Zr₃RhAu₂Zn₃ in P6̄2m, No. 189 by DFT (r2SCAN) => average Bader charge of Zr 1.56 e, average Bader charge of Rh -1.10 e, average Bader charge of Au -1.62 e, average Bader charge of Zn -0.12 e